DFT results

[r2SCAN+rVV10] MnFeNiGa (F-43m), Cd substituting for Ga, 1 in 8 (remark: doubtful: the cell isn't fully relaxed): electronic density of states near the Fermi level (within about 0.4 eV) = 0.742 states/eV per atom, spin polarization near the Fermi level = -25.16 %, total spin moment per cell = 44.68 Bohr magnetons, largest local spin magnetic moment μ_spin = 3.435 Bohr magnetons
[HSE06] In2Ti2O7 (C2/m, no. 12), (110)-oriented surface, 10.4 Å thin film: mean nearest-neighbour (NN) spacing = 1.869 angstrom, slab thickness d between the centres of the outermost atoms = 9.595 angstrom, minimum interatomic distance = 1.788 angstrom
[HSE03] HfSn2SiO8 (Immm, no. 71): theoretical minimum direct energy gap = 3.764 eV, directionally averaged hole effective mass (harmonic mean) = 1.613 mₑ
[PBEsol] LiYPo2 (R-3m, no. 166), (11-20)-oriented surface, 13.1 Å thin film: specific surface energy = 0.57 J m⁻²